In experiments on AlNi (Pm-3m), the shear modulus is 71.5 GPa (B2, 298 K), the Young's modulus is 206 GPa (B2), the C11 is 211.5 GPa (B2) and the C12 is 143 GPa (B2, single crystal, 298 K). Within PBEsol, B2 AlNi (space group Pm-3m, no. 221) is found to have a density of states N(E) averaged over approximately E_F ± 0.2 eV of 0.414 states/eV per atom, a mean carrier speed at the Fermi energy of 7.345 10⁵ m/s, a G_Hill of 77.83 GPa, an E_VRH of 203.2 GPa, a c11 of 222.9 GPa and a c12 of 149.2 GPa. Within PBEsol, TaTiS4 (space group Cmmm, no. 65) is found to have a density of states N(E) averaged over approximately E_F ± 0.2 eV of 0.479 states/eV per atom.